Q: What does transition-state theory on r2SCAN-D4//PBE0-D3(BJ) give for the gas-phase reaction Ga(iPr)3 → GaH(iPr)2 + propene (remark: not checked against measurements)?
A: The log10 of the high-pressure-limit rate constant in s⁻¹ at 200 °C is -0.3, the log10 of the high-pressure-limit rate constant in s⁻¹ at 300 °C is 2.1 and the log10 of the high-pressure-limit rate constant in s⁻¹ at 400 °C is 3.8.

Q: What does r2SCAN+rVV10 give for the reaction [C4H10O3P]H* + Hf(NEtMe)4 → [C4H10O3P]Hf(NEtMe)3* + HNEtMe (Hf(NEtMe)4 = tetrakis(ethylmethylamido)hafnium) at a full inhibitor layer of butylphosphonic acid (bound by BuPO3H2 → PC4H10O3* + ½ H2; 5.7 per nm²), less one molecule per cell, on clean Ru(0001) (1.57 nm² supercell) (remark: not checked against measurements; a higher saddle may lie on the way; from a constrained structure, not a true saddle; the reference layer relaxed to a lower form)?
A: The transition-state energy relative to the separated reactants is 1.40 eV and the energy barrier with respect to the adsorbed state is 2.09 eV.